Computed values

monoclinic HfO2 [P2_1/c], Ru(Hf) center, charge +1, spin 3/2, about C1 symmetry, nucleus: O with 3 Hf at 2.06 to 2.12 Å, 2.76 Å from the atom with the most spin | r2SCAN on HSE06 geometries (remark: in a test radical the isotropic part was over 25% off the all-electron value) | ¹⁷O hyperfine coupling (A_xx + A_yy + A_zz)/3: -3.43 MHz | ¹⁷O anisotropic HFCC A_aniso (A∥ = A_iso + 2A_aniso): -2.08 MHz
amorphous InGaZnO4 (cooled at 3 K/ps), O atom (bonded to 1 Ga and 3 Zn; 3.28 Å from the defect) at an O vacancy (charge +2; the missing O was bonded to 2 In, 1 Ga and 1 Zn; nearest metals In at 2.3 Å, Zn at 2.4 Å, In at 2.4 Å, Ga at 2.7 Å and Zn at 3.2 Å) | LAK on r2SCAN geometries (remark: such values missed their lab check; a learned potential made the glass) | ¹⁷O quadrupole coupling constant (C_Q): 2.61 MHz
diamond cubic Si [Fd-3m], H(i)–C(Si) pair, lowest-energy configuration for each charge state | HSE06 hybrid DFT | defect relaxation volume in charge state -1 at E_F = E_VBM: -12.1 Å^3 | relaxation volume of the defect with charge -1, electron chemical potential at the CBM: -9.3 Å^3 | linear strain dependence of the formation energy under in-plane biaxial tension on (001), defect charge -1, Fermi level pinned at the valence band edge: 93 meV/% | strain derivative of the defect formation energy for uniaxial stress along [110] (tensile strain positive), charge state -1, E_F at the VBM, minimum over defect orientations: -30 meV/% | maximum strain derivative of the defect formation energy over orientations, uniaxial tension along [110], charge state -1, Fermi level at the VBM: 118 meV/%
zinc-blende Ge0.5Si0.5, As(i) center | HSE06 hybrid DFT (remark: a lower state may be missing; this method missed its lab check) | most positive stable charge: 1 e | lowest charge state that is stable: -1 e
shorted FeCAP made of (001)-oriented Pca21 Hf0.5Zr0.5O2 and (111)-oriented, tantalum-terminated TaN electrodes, 8 cation planes thick, ordered alloy, rock-salt TaN strained to fit the film, abrupt single-domain model, polarization counted from cubic fluorite, polarized from bottom to top, with one O vacancy in the outermost layer at the top interface, one per 79 Å², neutral cell | LDA on r2SCAN+rVV10 geometries (remark: not checked against measurements; an electrode reconstructed) | uncorrected vacancy formation energy referenced to O2 at 0 K: 4.82 eV
amorphous phase of In-Ga-Zn-O with 3:2:1 cation stoichiometry, In atom (with a share of the trapped electrons; neighbours O at 2.10, 2.25, 2.27 and 2.29 Å; nearest metal Ga at 2.88 Å; 1.88 Å from the defect) at an O vacancy (charge 0; the missing O was bonded to 2 In and 2 Ga; nearest metals In at 1.9 Å, Ga at 2.2 Å, In at 2.3 Å, Ga at 2.4 Å and In at 2.9 Å) | r2SCAN meta-GGA (remark: not checked against measurements; a learned potential made the glass; with the core hole its sign may differ) | initial-state In 1s core-level binding energy shift relative to the In average in the defect-free film: 0.05 eV | In 1s binding energy shift in the initial-state approximation, relative to the same atom without the defect: 0.18 eV
amorphous Si3N4 surface with 4.3 NH2 nm⁻² and 4.3 NH nm⁻², reaction NH2* + HCOOH → O2CH* + NH3, 1.16 nm² supercell | r2SCAN+rVV10 (remark: not checked against measurements; its edge-sharing tetrahedra may be unusually reactive; one patch of a glass that a learned potential made; the slab has a lower form) | final-state energy with products adsorbed, relative to reactants at infinite separation: -0.76 eV | ΔE_rxn (separated reactants → separated products): -0.45 eV | overall reaction energy, separated reactants to separated products (annealed surface): -0.59 eV | product desorption energy: 0.31 eV
amorphous In-Ga-O with In:Ga = 3:1, O atom (bonded to 2 In and 1 Ga; 3.38 Å from the defect) at an O vacancy holding one H (charge +1; as H on metal; the missing O was bonded to 2 In and 1 Ga; nearest metals Ga at 1.8 Å, In at 2.6 Å, In at 2.6 Å, Ga at 2.9 Å and In at 3.6 Å) | r2SCAN meta-GGA (remark: such values missed their lab check; a learned potential made the glass) | ¹⁷O quadrupole coupling constant (C_Q): 5.29 MHz | η_Q: 0.42